Relaxed structures from a DFT study of these cases:
- Au on Si's site with added H near the interface of Si4O5N2 on Si(001)
- Au on Si's site near the interface of Si4O5N2 on Si(001)

They can include metastable forms and reference structures, such as a clean host or a free molecule. Learned potentials proposed many of the starting structures, and made any amorphous part.

A periodic cell (AuH6N22O54Si153, net moment 1 μB), relaxed in HSE06:
236
Lattice="11.5491 0 0 0 11.5491 0 -0.5436 -0.5228 28.8671" pbc="T T T"
O 10.915 7.288 0.163
O 3.295 11.325 0.333
O 0.387 11.357 0.318
Si 10.296 11.422 0.511
Si 9.298 3.836 0.569
O 5.14 6.035 0.604
Si 4.935 11.251 0.624
Si 2.195 3.568 0.658
Si 4.565 7.544 0.67
Si 5.183 3.293 0.828
Si 9.472 7.451 0.997
Si 2.266 7.594 1.031
Si 1.84 11.358 1.128
Si 9.559 1.791 1.819
O 5.542 8.078 1.858
Si 5.46 5.245 2.042
Si 1.792 5.531 2.03
Si 9.55 9.582 1.963
Si 5.474 1.461 2.13
Si 1.836 1.836 2.235
Si 9.374 5.519 2.22
Si 5.524 9.67 2.293
Si 1.81 9.431 2.389
Si 7.574 1.724 3.254
Si 11.349 1.869 3.412
Si 7.385 5.611 3.409
Si 11.397 5.568 3.421
Si 7.611 9.659 3.387
Si 3.642 5.57 3.51
Si 11.329 9.465 3.519
Si 3.693 1.731 3.632
Si 3.68 9.577 3.746
Si 7.484 3.654 4.717
Si 7.49 7.616 4.697
Si 7.574 -0.056 4.812
Si 11.345 7.504 4.808
Si 11.352 11.461 4.782
Si 3.691 3.695 4.913
Si 11.367 3.718 4.851
Si 3.689 7.522 4.874
Si 3.631 -0.09 5.056
Si 9.397 3.717 6.14
Si 9.395 7.539 6.128
Si 5.652 -0.11 6.216
Si 9.464 -0.089 6.189
Si 1.732 3.696 6.224
Si 5.64 3.683 6.204
Si 1.723 7.542 6.18
Si 5.635 7.563 6.177
Si 1.653 -0.099 6.251
Si 5.641 5.633 7.542
Si 9.395 5.635 7.528
Si 1.693 9.485 7.522
Si 5.61 9.492 7.539
Si 9.43 9.488 7.494
Si 1.706 1.802 7.602
Si 5.621 1.784 7.583
Si 9.444 1.823 7.552
Si 1.729 5.636 7.568
Si 3.637 9.51 8.847
Si 3.667 1.787 8.896
Si 7.535 1.8 8.928
Si 11.345 1.805 8.946
Si 3.688 5.637 8.895
Si 11.329 5.622 8.904
Si 7.528 9.504 8.899
Si 11.339 9.493 8.887
Si 7.516 5.65 8.95
Si 3.645 -0.137 10.236
Si 3.637 7.602 10.216
Si 11.329 7.578 10.23
Si 7.543 -0.128 10.279
Si 11.35 -0.142 10.278
Si -0.179 3.709 10.303
Si 3.676 3.696 10.26
Si 7.509 3.709 10.285
Si 7.505 7.608 10.285
Si 1.746 -0.154 11.628
Si 5.572 -0.067 11.578
Si 5.581 3.739 11.639
Si 9.43 3.656 11.622
Si 1.706 7.526 11.582
Si 9.443 7.61 11.625
Si 5.53 7.704 11.604
Si 9.45 -0.15 11.677
Si 1.774 3.667 11.651
Si 9.468 5.623 12.852
Si 5.504 5.75 12.871
Si 1.824 9.443 12.921
Si 5.565 1.798 13.005
Si 1.755 5.607 12.975
Si 5.552 9.654 13.004
Si 1.756 1.74 13.055
Si 9.444 1.764 13.052
Si 9.44 9.494 13.07
Si 7.496 5.794 14.046
Si -0.22 5.435 14.253
Si -0.178 1.692 14.432
Si 7.48 1.732 14.374
Si 3.688 1.788 14.438
Si 3.675 5.742 14.359
Si -0.093 9.397 14.377
Au 3.673 9.369 14.543
Si 7.485 9.638 14.513
Si 7.32 3.868 15.284
Si -0.117 7.351 15.542
Si 7.484 7.554 15.603
Si 3.598 3.812 15.739
Si -0.144 -0.26 15.793
Si 3.824 -0.117 15.847
Si -0.276 3.593 15.826
Si 7.632 -0.007 16.052
Si 3.696 7.478 16.058
Si 9.059 3.863 16.749
Si 5.615 4.426 16.803
Si 9.468 7.086 16.769
Si 1.794 0.139 17.012
H 1.789 1.643 16.982
Si 1.651 6.813 16.992
Si 5.764 6.77 17.002
Si 1.68 4.33 17.073
Si 5.616 -0.04 17.356
N 9.297 5.429 17.413
Si 9.708 -0.056 17.46
O 8.302 2.761 17.78
O 5.398 10.115 18.249
O 6.033 3.932 18.347
O 1.339 7.789 18.284
N 9.753 7.635 18.405
O 9.468 10.229 18.448
O 10.26 1.1 18.519
N 5.67 1.339 18.465
O 1.98 3.662 18.548
O 6.317 6.933 18.538
Si 6.911 2.596 18.623
Si 9.71 6.014 18.949
Si 1.861 -0.071 19.363
Si 9.387 8.938 19.418
O 11.143 5.465 19.47
N 3.574 -0.112 19.628
O 3.421 8.661 19.557
Si 4.438 9.931 19.569
Si 1.818 8.354 19.71
Si 4.55 1.312 19.813
N 1.055 1.462 19.947
Si 7.162 7.056 19.912
Si 10.878 1.3 20.026
Si 1.925 3.017 20.034
N 7.807 8.665 20.027
O 7.419 2.315 20.123
N 8.508 5.926 20.14
N 1.205 9.977 20.063
N 3.484 2.51 20.585
O 1.382 7.09 20.721
O 10.387 9.018 20.745
O 7.551 -0.31 20.833
Si 0.456 5.698 20.829
O 5.411 9.688 20.836
O 10.613 -0.027 20.896
O 10.161 2.471 20.896
O 1.325 4.281 20.965
H 6.167 6.835 20.964
Si 7.015 9.734 21.086
Si 7.053 1.182 21.247
Si -0.09 10.182 21.178
N 5.375 1.164 21.361
Si 9.031 5.638 21.743
N 10.761 5.868 22.042
H 2.918 0.503 22.1
Si 3.883 1.604 22.087
O 8.655 4.142 22.221
Si 9.269 2.655 22.262
O 8.007 1.648 22.464
O 8.1 6.674 22.573
O 7.319 9.252 22.614
O 0.54 10.369 22.671
Si 7.227 7.8 23.324
O 5.64 7.419 23.375
O 10.185 2.427 23.564
O 3.948 2.045 23.654
H 1.272 4.748 23.734
Si 10.961 6.161 23.73
O 10.796 7.743 24.086
Si 1.009 10.884 24.163
N 0.857 5.458 24.319
O 3.231 8.077 24.346
O 2.51 -0.061 24.372
H 7.083 4.367 24.355
O 9.645 5.535 24.463
O 0.052 0.54 24.636
Si 4.712 7.506 24.697
Si 3.582 1.039 24.92
Si 10.489 1.657 24.947
N 7.826 7.743 24.928
N 0.883 9.476 25.123
N 7.115 4.948 25.179
Si 8.385 6.087 25.321
O 4.909 0.262 25.424
O 4.613 6.024 25.383
Si 10.91 8.751 25.355
Si 2.199 8.49 25.547
O 9.788 9.904 25.461
O 9.211 0.911 25.605
N 5.375 8.617 25.831
O 11.001 2.771 25.986
Si 1.347 5.543 25.97
Si 7.055 8.83 26.041
N 7.269 10.552 26.035
O 3.042 1.953 26.139
Si 5.742 5.143 26.177
O 1.812 7.068 26.222
Si 8.898 11.012 26.257
O 2.476 4.466 26.393
Si 5.923 -0.085 26.659
O 10.898 7.908 26.728
O 2.957 9.367 26.659
N 5.099 3.676 26.802
N 8.876 6.163 26.944
Si 3.405 3.291 27.016
N 0.001 5.248 27.009
Si 4.449 9.098 27.181
O 6.468 1.295 27.308
Si -0.402 3.61 27.351
O 6.304 6.028 27.427
Si 10.464 6.509 27.428
O 7.451 8.38 27.555
O 9.219 11.018 27.849
Si 6.07 2.749 27.935
Si 7.633 6.799 27.946
N 5.089 10.537 27.886
O 0.711 2.839 28.216
O 4.372 7.899 28.242
O 9.877 3.588 28.314
O 7.424 3.425 28.495
H 1.207 7.306 28.541
N 3.184 2.998 28.73

A periodic cell (AuH6N22O54Si153, charge -1), relaxed in HSE06:
236
Lattice="11.5491 0 0 0 11.5491 0 -0.5436 -0.5228 28.8671" pbc="T T T"
O 10.913 7.285 0.157
O 3.292 11.321 0.331
O 0.386 11.355 0.317
Si 10.294 11.421 0.514
Si 9.298 3.833 0.569
O 5.139 6.033 0.605
Si 4.932 11.249 0.626
Si 2.193 3.568 0.661
Si 4.565 7.542 0.67
Si 5.179 3.293 0.831
Si 9.471 7.449 0.996
Si 2.267 7.593 1.035
Si 1.838 11.356 1.13
Si 9.558 1.79 1.823
O 5.547 8.079 1.851
Si 5.459 5.244 2.046
Si 1.792 5.529 2.035
Si 9.548 9.579 1.966
Si 5.47 1.459 2.13
Si 1.834 1.834 2.237
Si 9.374 5.516 2.22
Si 5.522 9.668 2.297
Si 1.808 9.43 2.392
Si 7.57 1.719 3.257
Si 11.348 1.867 3.418
Si 7.384 5.607 3.413
Si 11.396 5.566 3.425
Si 7.609 9.655 3.392
Si 3.641 5.566 3.516
Si 11.328 9.462 3.524
Si 3.691 1.727 3.636
Si 3.679 9.572 3.75
Si 7.479 3.647 4.721
Si 7.488 7.611 4.703
Si 7.571 -0.06 4.818
Si 11.344 7.502 4.814
Si 11.35 11.457 4.79
Si 3.69 3.69 4.919
Si 11.367 3.717 4.857
Si 3.688 7.518 4.882
Si 3.629 11.455 5.061
Si 9.393 3.711 6.141
Si 9.394 7.535 6.135
Si 9.461 -0.094 6.196
Si 1.733 3.693 6.233
Si 5.637 3.677 6.213
Si 1.722 7.539 6.189
Si 5.633 7.559 6.187
Si 5.649 11.433 6.225
Si 1.652 -0.104 6.26
Si 9.383 5.626 7.53
Si 1.692 9.481 7.535
Si 9.427 9.484 7.504
Si 1.707 1.797 7.612
Si 5.618 1.777 7.594
Si 9.449 1.821 7.556
Si 1.728 5.633 7.578
Si 5.636 5.628 7.553
Si 5.606 9.486 7.551
Si 3.665 1.774 8.914
Si 7.54 1.802 8.928
Si 3.686 5.64 8.914
Si 11.317 5.604 8.899
Si 3.636 9.504 8.865
Si 7.525 9.502 8.91
Si 11.336 9.484 8.898
Si 11.346 1.787 8.957
Si 7.51 5.659 8.964
Si 3.628 7.602 10.247
Si 11.308 7.552 10.221
Si -0.178 -0.157 10.301
Si 3.646 -0.147 10.264
Si 7.554 -0.12 10.278
Si -0.179 3.694 10.308
Si 3.673 3.691 10.268
Si 7.508 3.711 10.288
Si 7.477 7.614 10.311
Si 5.594 -0.048 11.577
Si 9.428 3.65 11.627
Si 5.581 3.762 11.645
Si 1.667 7.495 11.572
Si 9.43 7.608 11.628
Si 9.457 -0.161 11.68
Si 1.772 3.633 11.663
Si 5.513 7.762 11.655
Si 1.756 11.324 11.672
Si 9.456 5.62 12.855
Si 5.487 5.776 12.878
Si 5.57 1.819 13.002
Si 1.746 5.58 12.971
Si 1.832 9.345 12.963
Si 1.775 1.7 13.066
Si 9.452 1.754 13.054
Si 9.443 9.488 13.083
Si 5.552 9.738 13.069
Si 7.483 5.802 14.051
Si -0.229 5.42 14.253
Si -0.101 9.373 14.346
Si -0.168 1.671 14.436
Si 7.486 1.741 14.374
Si 3.657 5.736 14.37
Si 3.711 1.795 14.457
Au 3.678 9.416 14.534
Si 7.506 9.659 14.495
Si 7.31 3.875 15.288
Si -0.136 7.342 15.535
Si 7.458 7.574 15.599
Si 3.594 3.812 15.732
Si 3.922 -0.122 15.821
Si -0.281 3.576 15.824
Si -0.106 11.258 15.787
Si 3.628 7.501 16.004
Si 7.659 0.001 16.053
Si 9.056 3.863 16.745
Si 5.602 4.447 16.805
Si 9.447 7.089 16.751
Si 1.86 0.12 16.972
H 1.822 1.625 16.964
Si 1.636 6.793 16.977
Si 5.712 6.801 16.981
Si 1.673 4.324 17.062
Si 9.736 -0.056 17.441
Si 5.645 -0.011 17.362
N 9.29 5.432 17.406
O 8.306 2.776 17.8
O 1.339 7.773 18.278
O 5.421 10.14 18.261
O 6.033 3.956 18.352
N 9.745 7.641 18.392
O 9.478 10.241 18.447
O 10.274 1.104 18.511
N 5.69 1.356 18.49
O 1.983 3.663 18.544
O 6.3 6.958 18.519
Si 6.913 2.623 18.636
Si 9.705 6.022 18.934
Si 1.874 -0.068 19.33
Si 9.389 8.945 19.404
O 11.135 5.471 19.466
O 3.427 8.671 19.548
N 3.581 -0.103 19.638
Si 4.447 9.942 19.562
Si 1.824 8.355 19.691
Si 4.557 1.32 19.818
N 1.064 1.462 19.936
Si 7.153 7.071 19.884
Si 10.889 1.3 20.014
Si 1.927 3.019 20.026
N 7.809 8.677 20.019
N 1.21 9.979 20.043
O 7.418 2.348 20.145
N 8.502 5.938 20.128
N 3.486 2.519 20.59
O 1.386 7.095 20.717
O 10.391 9.02 20.736
O 7.549 -0.298 20.835
Si 0.458 5.705 20.817
O 5.411 9.691 20.839
O 10.623 -0.023 20.893
O 10.17 2.469 20.892
H 6.171 6.85 20.95
O 1.323 4.286 20.96
Si 7.016 9.743 21.077
Si 7.053 1.196 21.249
Si -0.081 10.183 21.158
N 5.376 1.173 21.376
Si 9.029 5.644 21.725
N 10.76 5.875 22.034
H 2.913 0.513 22.106
Si 3.88 1.613 22.087
O 8.664 4.147 22.211
Si 9.275 2.658 22.252
O 8.014 1.651 22.468
O 8.101 6.669 22.576
O 7.322 9.254 22.607
O 0.548 10.363 22.66
Si 7.228 7.802 23.313
O 5.64 7.421 23.372
O 10.187 2.434 23.561
O 3.94 2.05 23.66
H 1.296 4.781 23.712
Si 10.957 6.162 23.719
O 10.788 7.744 24.081
Si 1.009 10.88 24.149
H 7.08 4.373 24.345
N 0.853 5.46 24.314
O 3.23 8.074 24.344
O 2.508 -0.063 24.374
O 9.649 5.535 24.465
O 0.048 0.533 24.623
Si 4.713 7.505 24.693
Si 3.578 1.04 24.919
Si 10.49 1.655 24.938
N 7.823 7.745 24.922
N 0.882 9.473 25.117
N 7.115 4.947 25.175
Si 8.384 6.089 25.313
Si 10.908 8.75 25.35
O 4.906 0.262 25.424
O 4.614 6.023 25.378
Si 2.196 8.488 25.543
O 9.787 9.902 25.463
O 9.213 0.91 25.601
N 5.373 8.616 25.829
O 11.006 2.761 25.985
Si 1.344 5.541 25.964
Si 7.054 8.829 26.036
N 7.267 10.552 26.035
O 3.041 1.95 26.143
Si 5.742 5.141 26.173
O 1.812 7.065 26.221
Si 8.898 11.013 26.256
O 2.474 4.464 26.388
Si 5.919 -0.087 26.658
O 10.899 7.905 26.722
O 2.955 9.364 26.655
N 5.097 3.675 26.801
N 8.873 6.165 26.937
Si 3.402 3.29 27.017
N -0.003 5.244 27.003
Si 4.447 9.095 27.18
O 6.463 1.294 27.308
Si -0.404 3.606 27.347
O 6.304 6.026 27.424
Si 10.461 6.506 27.422
O 7.45 8.379 27.55
O 9.218 11.021 27.849
Si 6.066 2.748 27.937
Si 7.633 6.798 27.942
N 5.086 10.534 27.885
O 0.709 2.841 28.218
O 4.367 7.893 28.237
O 9.872 3.584 28.306
O 7.421 3.422 28.494
H 1.209 7.301 28.543
N 3.182 3 28.73

A periodic cell (AuH6N22O54Si153, charge -2, net moment 1 μB), relaxed in HSE06:
236
Lattice="11.5491 0 0 0 11.5491 0 -0.5436 -0.5228 28.8671" pbc="T T T"
O 10.913 7.283 0.153
O 3.293 11.314 0.327
O 0.387 11.351 0.314
Si 10.295 11.417 0.517
Si 9.3 3.829 0.568
O 5.138 6.03 0.601
Si 4.933 11.246 0.628
Si 2.194 3.567 0.662
Si 4.565 7.54 0.667
Si 5.179 3.291 0.831
Si 9.474 7.446 0.996
Si 2.269 7.589 1.037
Si 1.84 11.351 1.129
Si 9.561 1.786 1.824
O 5.552 8.078 1.842
Si 5.461 5.243 2.045
Si 1.795 5.526 2.037
Si 9.551 9.575 1.97
Si 5.472 1.457 2.129
Si 1.839 1.829 2.235
Si 9.377 5.513 2.22
Si 5.526 9.665 2.297
Si 1.811 9.428 2.393
Si 7.572 1.716 3.259
Si 11.354 1.859 3.418
Si 7.386 5.604 3.412
Si 11.399 5.561 3.428
Si 7.611 9.651 3.395
Si 3.645 5.562 3.518
Si 11.332 9.457 3.528
Si 3.693 1.722 3.638
Si 3.683 9.567 3.751
Si 7.481 3.645 4.722
Si 7.492 7.606 4.707
Si 7.575 -0.065 4.822
Si 11.348 7.496 4.819
Si 11.356 11.452 4.793
Si 3.694 3.685 4.921
Si 11.375 3.708 4.857
Si 3.692 7.514 4.886
Si 3.635 11.449 5.064
Si 9.399 3.704 6.135
Si 9.398 7.531 6.139
Si 9.467 -0.099 6.199
Si 1.739 3.686 6.238
Si 5.64 3.672 6.218
Si 1.727 7.534 6.196
Si 5.636 7.554 6.192
Si 5.653 11.428 6.231
Si 1.659 -0.111 6.265
Si 9.399 5.615 7.524
Si 1.7 9.475 7.544
Si 9.433 9.48 7.51
Si 1.714 1.789 7.62
Si 5.62 1.772 7.6
Si 9.447 1.818 7.554
Si 1.737 5.627 7.584
Si 5.641 5.623 7.559
Si 5.61 9.481 7.56
Si 3.671 1.759 8.928
Si 7.542 1.784 8.935
Si 3.691 5.639 8.925
Si 11.327 5.611 8.905
Si 3.642 9.498 8.88
Si 7.532 9.493 8.917
Si 11.342 9.482 8.905
Si 11.344 1.79 8.952
Si 7.529 5.638 8.952
Si 11.336 7.556 10.24
Si 3.65 -0.159 10.288
Si -0.183 -0.148 10.296
Si 7.536 -0.134 10.296
Si -0.174 3.696 10.306
Si 3.679 3.684 10.273
Si 7.511 3.697 10.288
Si 3.645 7.598 10.267
Si 7.503 7.585 10.293
Si 5.589 -0.117 11.623
Si 9.433 3.646 11.625
Si 1.69 7.543 11.611
Si 9.445 7.608 11.629
Si 5.561 7.728 11.638
Si 1.738 -0.209 11.673
Si 9.454 -0.171 11.678
Si 1.773 3.65 11.665
Si 5.587 3.731 11.652
Si 9.466 5.617 12.852
Si 5.497 5.75 12.873
Si 9.449 1.747 13.049
Si 5.556 1.783 13.01
Si 1.761 5.599 12.974
Si 1.836 9.407 13.008
Si 1.77 1.718 13.064
Si 9.445 9.486 13.094
Si 5.564 9.634 13.095
Si 7.492 5.785 14.049
Si -0.218 5.431 14.251
Si -0.107 9.391 14.338
Si -0.174 1.68 14.433
Si 7.483 1.723 14.368
Si 3.673 5.737 14.377
Si 3.693 1.816 14.47
Au 3.675 9.444 14.547
Si 7.516 9.636 14.481
Si 7.321 3.854 15.284
Si -0.111 7.357 15.529
Si 7.477 7.559 15.595
Si 3.598 3.821 15.725
Si -0.128 -0.28 15.789
Si 3.834 -0.089 15.81
Si -0.269 3.587 15.821
Si 7.627 -0.015 16.044
Si 3.687 7.515 15.961
Si 9.065 3.858 16.741
Si 9.468 7.084 16.739
Si 5.614 4.435 16.794
Si 1.688 6.818 16.949
Si 1.817 0.201 16.981
H 1.674 1.697 17.021
Si 5.725 6.779 16.965
Si 1.686 4.348 17.059
Si 5.586 0.003 17.323
Si 9.711 -0.048 17.436
N 9.296 5.429 17.404
O 8.312 2.776 17.803
O 5.393 10.155 18.244
O 1.354 7.779 18.265
O 6.038 3.952 18.352
N 9.75 7.64 18.391
O 9.476 10.244 18.448
O 10.26 1.102 18.521
N 5.686 1.354 18.489
O 6.3 6.95 18.516
Si 6.912 2.617 18.628
O 1.982 3.69 18.554
Si 9.705 6.021 18.927
Si 1.86 -0.048 19.322
Si 9.389 8.945 19.395
O 11.129 5.467 19.471
N 3.567 -0.093 19.645
O 3.422 8.68 19.562
Si 4.436 9.955 19.55
Si 1.819 8.367 19.677
Si 4.553 1.325 19.809
Si 7.152 7.071 19.873
Si 10.882 1.308 20.016
N 1.054 1.482 19.954
Si 1.923 3.034 20.026
N 7.808 8.677 20.013
N 1.2 9.989 20.034
O 7.416 2.346 20.143
N 8.502 5.94 20.126
N 3.483 2.528 20.591
O 1.374 7.109 20.712
O 10.383 9.027 20.736
O 7.551 -0.296 20.842
Si 0.457 5.714 20.812
O 5.409 9.702 20.825
O 10.622 -0.011 20.907
O 10.159 2.475 20.896
H 6.177 6.854 20.948
O 1.326 4.301 20.972
Si 7.012 9.745 21.064
Si -0.086 10.188 21.149
Si 7.045 1.198 21.244
N 5.369 1.175 21.374
Si 9.027 5.647 21.718
N 10.758 5.879 22.033
H 2.903 0.521 22.108
Si 3.874 1.617 22.077
O 8.659 4.154 22.219
Si 9.262 2.661 22.251
O 7.999 1.658 22.47
O 8.103 6.667 22.582
O 7.311 9.253 22.6
O 0.547 10.357 22.657
Si 7.225 7.803 23.305
O 5.638 7.415 23.372
O 10.172 2.435 23.565
O 3.938 2.052 23.657
H 1.309 4.803 23.697
Si 10.954 6.163 23.715
O 10.786 7.745 24.081
Si 1.006 10.879 24.141
H 7.078 4.382 24.339
N 0.852 5.461 24.312
O 3.229 8.072 24.343
O 2.504 -0.063 24.375
O 9.652 5.536 24.471
O 0.043 0.531 24.617
Si 4.712 7.504 24.691
Si 3.577 1.041 24.912
Si 10.486 1.654 24.934
N 7.82 7.748 24.917
N 0.881 9.474 25.116
N 7.115 4.949 25.173
Si 8.383 6.093 25.309
Si 10.908 8.75 25.348
O 4.903 0.261 25.422
O 4.613 6.023 25.381
Si 2.194 8.488 25.541
O 9.785 9.902 25.465
O 9.213 0.909 25.608
N 5.371 8.617 25.826
O 11.01 2.758 25.983
Si 1.343 5.54 25.96
Si 7.051 8.83 26.032
N 7.266 10.552 26.034
O 3.041 1.951 26.14
Si 5.743 5.141 26.173
O 1.812 7.065 26.219
Si 8.896 11.012 26.259
O 2.474 4.465 26.386
Si 5.916 -0.088 26.656
O 10.9 7.905 26.721
O 2.953 9.364 26.653
N 5.098 3.675 26.799
N 8.871 6.168 26.934
Si 3.402 3.29 27.015
N -0.004 5.243 26.998
Si 4.446 9.094 27.178
O 6.46 1.293 27.305
Si -0.403 3.604 27.344
O 6.305 6.025 27.424
Si 10.46 6.506 27.419
O 7.446 8.379 27.547
Si 6.065 2.747 27.938
Si 7.633 6.799 27.943
N 5.085 10.532 27.883
O 9.216 11.014 27.851
O 0.71 2.843 28.217
O 4.365 7.888 28.23
O 9.87 3.581 28.299
O 7.423 3.418 28.492
H 1.212 7.296 28.545
N 3.182 2.998 28.726

A periodic cell (AuH6N22O54Si153, charge -3), relaxed in HSE06:
236
Lattice="11.5491 0 0 0 11.5491 0 -0.5436 -0.5228 28.8671" pbc="T T T"
O 10.914 7.281 0.149
O 0.391 11.346 0.308
O 3.296 11.305 0.322
Si 10.299 11.412 0.521
Si 9.303 3.825 0.569
O 5.139 6.029 0.598
Si 4.936 11.245 0.63
Si 2.197 3.565 0.663
Si 4.568 7.539 0.667
Si 5.181 3.29 0.833
Si 9.477 7.444 1
Si 2.273 7.586 1.041
Si 1.843 11.346 1.128
Si 9.566 1.781 1.825
O 5.566 8.08 1.829
Si 5.465 5.242 2.044
Si 1.799 5.522 2.039
Si 9.557 9.572 1.975
Si 5.476 1.454 2.128
Si 1.846 1.823 2.231
Si 9.381 5.509 2.221
Si 5.534 9.663 2.298
Si 1.816 9.425 2.395
Si 7.576 1.712 3.261
Si 11.364 1.851 3.415
Si 7.389 5.601 3.412
Si 11.405 5.555 3.431
Si 7.616 9.647 3.4
Si 3.651 5.558 3.52
Si 11.339 9.451 3.532
Si 3.698 1.717 3.639
Si 3.691 9.562 3.751
Si 7.487 3.643 4.724
Si 7.498 7.601 4.712
Si 7.582 -0.068 4.826
Si 11.356 7.49 4.824
Si 11.365 11.446 4.796
Si 3.702 3.68 4.923
Si 11.387 3.698 4.854
Si 3.698 7.509 4.888
Si 3.643 11.444 5.065
Si 9.413 3.695 6.126
Si 9.406 7.525 6.144
Si 9.476 -0.104 6.201
Si 1.748 3.679 6.244
Si 5.646 3.667 6.223
Si 1.735 7.529 6.202
Si 5.642 7.55 6.198
Si 5.66 11.423 6.236
Si 1.669 11.431 6.27
Si 9.419 5.6 7.516
Si 9.443 9.475 7.516
Si 1.725 1.782 7.626
Si 5.628 1.767 7.607
Si 9.454 1.817 7.551
Si 1.748 5.621 7.59
Si 5.65 5.618 7.565
Si 1.711 9.469 7.552
Si 5.617 9.476 7.567
Si 3.681 1.745 8.942
Si 7.554 1.77 8.937
Si 11.349 1.79 8.949
Si 3.7 5.639 8.937
Si 7.553 5.617 8.938
Si 11.34 5.616 8.912
Si 3.651 9.492 8.893
Si 7.543 9.485 8.922
Si 11.352 9.479 8.913
Si 3.66 -0.171 10.312
Si -0.177 -0.144 10.296
Si 7.531 -0.142 10.306
Si -0.168 3.696 10.304
Si 3.685 3.678 10.278
Si 7.515 3.684 10.288
Si -0.181 7.559 10.259
Si 3.665 7.596 10.287
Si 7.536 7.557 10.27
Si 9.438 3.642 11.624
Si 9.463 7.61 11.628
Si 5.615 7.7 11.615
Si 1.734 -0.205 11.684
Si 5.598 -0.179 11.655
Si 9.459 -0.178 11.675
Si 1.774 3.661 11.666
Si 5.593 3.7 11.661
Si 1.715 7.586 11.65
Si 9.475 5.617 12.848
Si 5.508 5.732 12.864
Si 5.543 1.744 13.017
Si 9.446 1.741 13.044
Si 1.774 5.614 12.974
Si 1.767 1.73 13.064
Si 1.849 9.454 13.066
Si 5.588 9.542 13.104
Si 9.455 9.486 13.103
Si 7.5 5.774 14.045
Si -0.209 5.441 14.248
Si -0.112 9.405 14.333
Si -0.181 1.688 14.43
Si 7.478 1.71 14.362
Si 3.686 5.739 14.376
Si 3.678 1.816 14.483
Au 3.713 9.472 14.542
Si 7.533 9.622 14.456
Si 7.325 3.841 15.277
Si -0.095 7.37 15.525
Si 7.49 7.555 15.584
Si 3.599 3.826 15.715
Si -0.154 -0.269 15.792
Si 3.738 -0.083 15.816
Si -0.263 3.598 15.818
Si 3.722 7.54 15.917
Si 7.593 -0.03 16.033
Si 9.067 3.855 16.735
Si 9.479 7.082 16.727
Si 5.616 4.431 16.782
Si 1.725 6.841 16.928
Si 5.731 6.773 16.944
Si 1.764 0.272 16.996
H 1.538 1.753 17.08
Si 1.693 4.369 17.053
Si 5.529 0.012 17.291
Si 9.681 -0.04 17.43
N 9.295 5.427 17.401
O 8.311 2.778 17.806
O 5.368 10.166 18.238
O 6.036 3.953 18.347
O 1.361 7.788 18.255
N 9.747 7.64 18.388
O 9.468 10.248 18.449
O 10.241 1.102 18.53
N 5.675 1.354 18.486
O 6.298 6.946 18.506
Si 6.904 2.614 18.618
O 1.978 3.713 18.56
Si 9.698 6.022 18.919
Si 1.842 -0.031 19.317
Si 9.382 8.947 19.387
O 11.12 5.466 19.474
Si 4.423 9.966 19.545
O 3.414 8.688 19.578
N 3.549 -0.084 19.652
Si 1.81 8.377 19.668
Si 4.542 1.331 19.799
Si 7.145 7.072 19.86
Si 10.87 1.316 20.017
N 1.04 1.501 19.969
Si 1.915 3.047 20.025
N 7.801 8.678 20.01
N 1.188 9.998 20.03
O 7.406 2.348 20.138
N 8.496 5.942 20.123
N 3.475 2.537 20.591
O 1.36 7.121 20.709
O 10.37 9.033 20.737
O 7.547 -0.293 20.846
Si 0.451 5.723 20.806
O 5.402 9.712 20.82
O 10.616 -0.002 20.919
O 10.144 2.481 20.901
H 6.175 6.857 20.942
O 1.323 4.315 20.98
Si 7.004 9.748 21.055
Si -0.096 10.193 21.143
Si 7.033 1.201 21.236
N 5.358 1.176 21.371
Si 9.022 5.649 21.712
N 10.751 5.883 22.032
H 2.887 0.529 22.109
Si 3.864 1.62 22.069
O 8.65 4.161 22.226
Si 9.246 2.664 22.25
O 7.981 1.665 22.47
O 8.101 6.666 22.587
O 7.302 9.254 22.595
O 0.54 10.353 22.656
Si 7.221 7.805 23.299
O 5.634 7.413 23.372
O 10.153 2.434 23.57
O 3.934 2.053 23.653
H 1.335 4.843 23.679
Si 10.95 6.165 23.71
O 10.779 7.747 24.078
Si 1.002 10.879 24.134
H 7.078 4.385 24.337
N 0.849 5.464 24.31
O 3.226 8.07 24.343
O 2.499 -0.062 24.376
O 9.654 5.538 24.477
O 0.037 0.531 24.614
Si 4.71 7.504 24.691
Si 3.574 1.043 24.907
Si 10.48 1.653 24.933
N 7.816 7.75 24.914
N 0.879 9.474 25.114
N 7.114 4.951 25.172
Si 8.381 6.097 25.307
Si 10.906 8.75 25.345
O 4.899 0.26 25.42
O 4.613 6.023 25.382
Si 2.192 8.488 25.541
O 9.783 9.901 25.465
O 9.212 0.907 25.615
N 5.368 8.618 25.824
O 11.01 2.755 25.982
Si 1.342 5.54 25.958
Si 7.048 8.83 26.031
N 7.264 10.552 26.034
O 3.042 1.953 26.137
Si 5.744 5.141 26.174
O 1.814 7.064 26.221
Si 8.895 11.009 26.263
O 2.475 4.466 26.384
O 2.952 9.367 26.649
Si 5.912 -0.088 26.654
O 10.901 7.904 26.717
N 5.099 3.675 26.799
N 8.869 6.172 26.932
Si 3.403 3.29 27.015
N -0.005 5.242 26.993
Si 4.442 9.095 27.178
O 6.458 1.293 27.301
Si -0.402 3.602 27.343
O 6.306 6.025 27.424
Si 10.459 6.505 27.416
O 7.443 8.379 27.546
Si 6.065 2.746 27.94
Si 7.634 6.8 27.945
N 5.085 10.531 27.881
O 9.215 11.006 27.854
O 0.714 2.845 28.215
O 4.357 7.884 28.223
O 9.871 3.581 28.297
O 7.427 3.413 28.488
H 1.216 7.29 28.547
N 3.184 2.997 28.725
